trigonal CdGeTeO6 (space group P312); MACE-MPA-0 (machine-learned potential); polycrystalline shear modulus in the Voigt-Reuss-Hill approximation 50.82 GPa; isotropic Young's modulus in the Voigt–Reuss–Hill (VRH) scheme 133.0 GPa; single-crystal elastic constant C11 250.0 GPa; single-crystal elastic constant C12 120.2 GPa; single-crystal elastic constant C13 59.23 GPa; single-crystal elastic constant C33 138.1 GPa
monoclinic Y4Ni2Ru2Ga (space group Cm); MACE-MPA-0 (machine-learned potential); polycrystalline shear modulus in the Voigt-Reuss-Hill approximation 34.31 GPa; isotropic Young's modulus in the Voigt–Reuss–Hill (VRH) scheme 91.28 GPa; highest Gamma-point phonon wavenumber of the calculated cell 203.0 cm⁻¹; ΔE_mix vs. C2/m Y4Ni4Ga and C2/m Y4Ru4Ga -28.48 meV atom⁻¹; Poisson's ratio (Voigt–Reuss–Hill average) 0.330; polycrystalline longitudinal sound velocity 4.482 km s⁻¹
cubic ZrAuGa (space group F-43m); PET-OMat-S (machine-learned potential); polycrystalline shear modulus in the Voigt-Reuss-Hill approximation 47.97 GPa; isotropic Young's modulus in the Voigt–Reuss–Hill (VRH) scheme 127.0 GPa; single-crystal elastic constant C11 167.3 GPa; single-crystal elastic constant C12 96.71 GPa; single-crystal elastic constant C44 58.89 GPa; Poisson's ratio (Voigt–Reuss–Hill average) 0.324
monoclinic Ti3AgAl4 (space group P2/m); PET-MAD-S 1.6 (machine-learned potential); polycrystalline shear modulus in the Voigt-Reuss-Hill approximation 52.32 GPa; isotropic Young's modulus in the Voigt–Reuss–Hill (VRH) scheme 135.1 GPa; Poisson's ratio (Voigt–Reuss–Hill average) 0.291
SnHfSi2O7 (space group C2); SevenNet-l3i5 (machine-learned potential); polycrystalline shear modulus in the Voigt-Reuss-Hill approximation 54.48 GPa; isotropic Young's modulus in the Voigt–Reuss–Hill (VRH) scheme 142.3 GPa; Poisson's ratio (Voigt–Reuss–Hill average) 0.306
tetragonal Ta8Rh (space group I4/mmm); PET-OMat-S (machine-learned potential); polycrystalline shear modulus in the Voigt-Reuss-Hill approximation 54.36 GPa; isotropic Young's modulus in the Voigt–Reuss–Hill (VRH) scheme 149.5 GPa; single-crystal elastic constant C11 272.2 GPa; single-crystal elastic constant C12 155.0 GPa; single-crystal elastic constant C13 168.3 GPa; single-crystal elastic constant C33 263.3 GPa
orthorhombic Ca3PClIBr (space group Pmmm); HSE06; polycrystalline shear modulus in the Voigt-Reuss-Hill approximation 24.37 GPa; isotropic Young's modulus in the Voigt–Reuss–Hill (VRH) scheme 59.98 GPa; Poisson's ratio (Voigt–Reuss–Hill average) 0.231; polycrystalline longitudinal sound velocity 4.725 km s⁻¹; transverse sound velocity v_t of the polycrystalline aggregate 2.796 km s⁻¹; Debye temperature derived from elastic moduli 297.0 K
MgPtIn (space group F-43m); PET-OMat-S (machine-learned potential); polycrystalline shear modulus in the Voigt-Reuss-Hill approximation 16.55 GPa; isotropic Young's modulus in the Voigt–Reuss–Hill (VRH) scheme 46.48 GPa; single-crystal elastic constant C11 107.4 GPa; single-crystal elastic constant C12 67.21 GPa; single-crystal elastic constant C44 14.55 GPa; Poisson's ratio (Voigt–Reuss–Hill average) 0.404
VCrGe2O8 (space group Imm2); MACE-MPA-0 (machine-learned potential); polycrystalline shear modulus in the Voigt-Reuss-Hill approximation 101.0 GPa; isotropic Young's modulus in the Voigt–Reuss–Hill (VRH) scheme 258.4 GPa; highest Gamma-point phonon wavenumber of the calculated cell 783.0 cm⁻¹; ΔE_mix vs. I41md CrGeO4 and I41md VGeO4 -37.18 meV atom⁻¹; Poisson's ratio (Voigt–Reuss–Hill average) 0.279; polycrystalline longitudinal sound velocity 7.978 km s⁻¹
tetragonal Ti3NbRu4 (space group P4/mmm); PET-MAD-S 1.6 (machine-learned potential); polycrystalline shear modulus in the Voigt-Reuss-Hill approximation 90.18 GPa; isotropic Young's modulus in the Voigt–Reuss–Hill (VRH) scheme 228.8 GPa; single-crystal elastic constant C11 328.5 GPa; single-crystal elastic constant C12 59.40 GPa; single-crystal elastic constant C13 94.16 GPa; single-crystal elastic constant C33 334.3 GPa
tetragonal Ba2La2Zr3TiN10 (space group I4mm); PET-MAD-S 1.6 (machine-learned potential); polycrystalline shear modulus in the Voigt-Reuss-Hill approximation 56.34 GPa; isotropic Young's modulus in the Voigt–Reuss–Hill (VRH) scheme 148.3 GPa; highest Gamma-point phonon wavenumber of the calculated cell 798.8 cm⁻¹; ΔE_mix vs. P4/mmm BaLaTi2N5 and P4/mmm BaLaZr2N5 3.297 meV atom⁻¹; Poisson's ratio (Voigt–Reuss–Hill average) 0.316; polycrystalline longitudinal sound velocity 5.937 km s⁻¹
TiPd4Ni3Ge4 (space group P-42m); MACE-MPA-0 (machine-learned potential); polycrystalline shear modulus in the Voigt-Reuss-Hill approximation 20.00 GPa; isotropic Young's modulus in the Voigt–Reuss–Hill (VRH) scheme 57.13 GPa; single-crystal elastic constant C11 186.1 GPa; single-crystal elastic constant C12 88.91 GPa; single-crystal elastic constant C13 111.2 GPa; single-crystal elastic constant C33 215.4 GPa
monoclinic Sc4Hf3TiIr6 (space group Cm); PET-MAD-S 1.6 (machine-learned potential); polycrystalline shear modulus in the Voigt-Reuss-Hill approximation 61.20 GPa; isotropic Young's modulus in the Voigt–Reuss–Hill (VRH) scheme 161.4 GPa; highest Gamma-point phonon wavenumber of the calculated cell 284.7 cm⁻¹; ΔE_mix vs. R-3m Sc2Hf2Ir3 and R-3m Sc2Ti2Ir3 5.937 meV atom⁻¹; Poisson's ratio (Voigt–Reuss–Hill average) 0.318; polycrystalline longitudinal sound velocity 4.340 km s⁻¹
trigonal SrRh2O6 (space group P-31m); MACE-MPA-0 (machine-learned potential); polycrystalline shear modulus in the Voigt-Reuss-Hill approximation 31.20 GPa; isotropic Young's modulus in the Voigt–Reuss–Hill (VRH) scheme 83.00 GPa; single-crystal elastic constant C11 166.9 GPa; single-crystal elastic constant C12 79.30 GPa; single-crystal elastic constant C13 50.02 GPa; single-crystal elastic constant C33 90.05 GPa
tetragonal Rh4Ni3Ge (space group I4/mmm); PET-OMat-S (machine-learned potential); polycrystalline shear modulus in the Voigt-Reuss-Hill approximation 80.81 GPa; isotropic Young's modulus in the Voigt–Reuss–Hill (VRH) scheme 214.8 GPa; single-crystal elastic constant C11 298.8 GPa; single-crystal elastic constant C12 137.2 GPa; single-crystal elastic constant C13 187.2 GPa; single-crystal elastic constant C33 266.1 GPa
Y5Ir2O12 (space group C2/m); SevenNet-0 (machine-learned potential); polycrystalline shear modulus in the Voigt-Reuss-Hill approximation 50.51 GPa; isotropic Young's modulus in the Voigt–Reuss–Hill (VRH) scheme 134.4 GPa; Poisson's ratio (Voigt–Reuss–Hill average) 0.330; polycrystalline longitudinal sound velocity 5.487 km s⁻¹; transverse sound velocity v_t of the polycrystalline aggregate 2.762 km s⁻¹; Debye temperature derived from elastic moduli 387.5 K
monoclinic LuAlC (space group P21/m); PET-MAD-S 1.6 (machine-learned potential); polycrystalline shear modulus in the Voigt-Reuss-Hill approximation 95.17 GPa; isotropic Young's modulus in the Voigt–Reuss–Hill (VRH) scheme 217.7 GPa; Poisson's ratio (Voigt–Reuss–Hill average) 0.144; polycrystalline longitudinal sound velocity 5.415 km s⁻¹; transverse sound velocity v_t of the polycrystalline aggregate 3.493 km s⁻¹; Debye temperature derived from elastic moduli 461.0 K
orthorhombic FrRb4H5 (space group Immm); PBEsol; polycrystalline shear modulus in the Voigt-Reuss-Hill approximation 8.60 GPa; isotropic Young's modulus in the Voigt–Reuss–Hill (VRH) scheme 20.72 GPa; Poisson's ratio (Voigt–Reuss–Hill average) 0.205; polycrystalline longitudinal sound velocity 2.589 km s⁻¹; transverse sound velocity v_t of the polycrystalline aggregate 1.577 km s⁻¹
tetragonal TlAlPo2 (space group I4/mcm); PET-MAD-S 1.6 (machine-learned potential); polycrystalline shear modulus in the Voigt-Reuss-Hill approximation 11.28 GPa; isotropic Young's modulus in the Voigt–Reuss–Hill (VRH) scheme 29.08 GPa; single-crystal elastic constant C11 30.05 GPa; single-crystal elastic constant C12 16.32 GPa; single-crystal elastic constant C13 16.23 GPa; single-crystal elastic constant C33 56.89 GPa
Li3Ba3SbBi2 (space group P-62m); r²SCAN; polycrystalline shear modulus in the Voigt-Reuss-Hill approximation 16.21 GPa; isotropic Young's modulus in the Voigt–Reuss–Hill (VRH) scheme 40.90 GPa; single-crystal elastic constant C11 40.09 GPa; single-crystal elastic constant C12 19.53 GPa; single-crystal elastic constant C13 20.45 GPa; single-crystal elastic constant C33 61.32 GPa
tetragonal WPd4 (space group I4/m); EAM (force field); polycrystalline shear modulus in the Voigt-Reuss-Hill approximation 35.30 GPa; isotropic Young's modulus in the Voigt–Reuss–Hill (VRH) scheme 98.62 GPa; single-crystal elastic constant C11 196.9 GPa; single-crystal elastic constant C12 135.4 GPa; single-crystal elastic constant C13 147.5 GPa; single-crystal elastic constant C33 177.6 GPa
cubic ThIrBi (space group F-43m); PET-MAD-S 1.6+D3(BJ) (machine-learned potential); polycrystalline shear modulus in the Voigt-Reuss-Hill approximation 32.55 GPa; isotropic Young's modulus in the Voigt–Reuss–Hill (VRH) scheme 89.33 GPa; single-crystal elastic constant C11 182.7 GPa; single-crystal elastic constant C12 83.34 GPa; single-crystal elastic constant C44 24.37 GPa; Poisson's ratio (Voigt–Reuss–Hill average) 0.372
rhombohedral MgNi2Cu3 (space group R-3m); EAM (force field) (remark: doubtful: it relaxed to a cell whose proportions differ from the given one's by over 8%); polycrystalline shear modulus in the Voigt-Reuss-Hill approximation 26.34 GPa; isotropic Young's modulus in the Voigt–Reuss–Hill (VRH) scheme 73.63 GPa; single-crystal elastic constant C11 167.7 GPa; single-crystal elastic constant C12 106.5 GPa; single-crystal elastic constant C13 104.2 GPa; single-crystal elastic constant C33 127.8 GPa
tetragonal Cs4K4Te3Se (space group I4mm); PET-OMat-S (machine-learned potential); polycrystalline shear modulus in the Voigt-Reuss-Hill approximation 4.62 GPa; isotropic Young's modulus in the Voigt–Reuss–Hill (VRH) scheme 12.28 GPa; highest Gamma-point phonon wavenumber of the calculated cell 142.1 cm⁻¹; ΔE_mix vs. P4/nmm CsKSe and P4/nmm CsKTe 4.840 meV atom⁻¹; Poisson's ratio (Voigt–Reuss–Hill average) 0.328; polycrystalline longitudinal sound velocity 2.315 km s⁻¹
Mg2In3 (space group R-3m); PET-MAD-S 1.6 (machine-learned potential); polycrystalline shear modulus in the Voigt-Reuss-Hill approximation 12.75 GPa; isotropic Young's modulus in the Voigt–Reuss–Hill (VRH) scheme 34.67 GPa; single-crystal elastic constant C11 55.86 GPa; single-crystal elastic constant C12 28.48 GPa; single-crystal elastic constant C13 34.80 GPa; single-crystal elastic constant C33 64.77 GPa
orthorhombic Ta2Nb2Pt5 (space group Immm); PET-OMat-S (machine-learned potential); polycrystalline shear modulus in the Voigt-Reuss-Hill approximation 64.35 GPa; isotropic Young's modulus in the Voigt–Reuss–Hill (VRH) scheme 175.8 GPa; highest Gamma-point phonon wavenumber of the calculated cell 217.5 cm⁻¹; ΔE_mix vs. I4/mmm Ta4Pt5 and I4/mmm Nb4Pt5 0.019 meV atom⁻¹; Poisson's ratio (Voigt–Reuss–Hill average) 0.366; polycrystalline longitudinal sound velocity 4.245 km s⁻¹
rhombohedral RbLi2YCl6 (space group R-3); PBEsol; polycrystalline shear modulus in the Voigt-Reuss-Hill approximation 8.05 GPa; isotropic Young's modulus in the Voigt–Reuss–Hill (VRH) scheme 20.64 GPa; single-crystal elastic constant C11 33.90 GPa; single-crystal elastic constant C12 11.03 GPa; single-crystal elastic constant C13 7.59 GPa
hexagonal Y2Co3Ge (space group P63/mmc); PET-OMat-S (machine-learned potential); polycrystalline shear modulus in the Voigt-Reuss-Hill approximation 46.91 GPa; isotropic Young's modulus in the Voigt–Reuss–Hill (VRH) scheme 123.9 GPa; single-crystal elastic constant C11 189.1 GPa; single-crystal elastic constant C12 73.80 GPa; single-crystal elastic constant C13 79.90 GPa; single-crystal elastic constant C33 188.5 GPa
monoclinic Li2In4Bi2Se3S (space group C2); r²SCAN; polycrystalline shear modulus in the Voigt-Reuss-Hill approximation 15.48 GPa; isotropic Young's modulus in the Voigt–Reuss–Hill (VRH) scheme 40.39 GPa; ΔE_mix vs. I-4m2 LiIn2BiSe2 and I-4m2 LiIn2BiS2 0.185 meV atom⁻¹; Poisson's ratio (Voigt–Reuss–Hill average) 0.304; polycrystalline longitudinal sound velocity 3.172 km s⁻¹; transverse sound velocity v_t of the polycrystalline aggregate 1.683 km s⁻¹
monoclinic AgGaSe2O8 (space group C2/m); SevenNet-l3i5 (machine-learned potential); polycrystalline shear modulus in the Voigt-Reuss-Hill approximation 18.80 GPa; isotropic Young's modulus in the Voigt–Reuss–Hill (VRH) scheme 47.64 GPa; Poisson's ratio (Voigt–Reuss–Hill average) 0.267; polycrystalline longitudinal sound velocity 3.687 km s⁻¹; transverse sound velocity v_t of the polycrystalline aggregate 2.079 km s⁻¹; Debye temperature derived from elastic moduli 280.8 K
tetragonal Zr3Ge2 (space group P4/mbm); PET-OMat-S (machine-learned potential); polycrystalline shear modulus in the Voigt-Reuss-Hill approximation 74.71 GPa; isotropic Young's modulus in the Voigt–Reuss–Hill (VRH) scheme 184.9 GPa; single-crystal elastic constant C11 234.0 GPa; single-crystal elastic constant C12 54.53 GPa; single-crystal elastic constant C13 76.83 GPa; single-crystal elastic constant C33 177.3 GPa
monoclinic Y4NiRu3Ga (space group Cm); MACE-MPA-0 (machine-learned potential); polycrystalline shear modulus in the Voigt-Reuss-Hill approximation 36.61 GPa; isotropic Young's modulus in the Voigt–Reuss–Hill (VRH) scheme 97.48 GPa; highest Gamma-point phonon wavenumber of the calculated cell 201.5 cm⁻¹; ΔE_mix vs. C2/m Y4Ni4Ga and C2/m Y4Ru4Ga -24.70 meV atom⁻¹; Poisson's ratio (Voigt–Reuss–Hill average) 0.331; polycrystalline longitudinal sound velocity 4.560 km s⁻¹